Task: estimate the PBE0+D3(BJ) result for tetragonal SnCdO2 in P4mm (on the lattice of SnMgO2).
Answer: computed band gap 1.72 eV

Task: estimate the PBEsol result for NaSnN in P63mc (-1% uniaxial strain along [0001]).
Answer: energy relative to the unstrained cell 0.530 meV/atom and uniaxial stress, positive in tension -0.876 GPa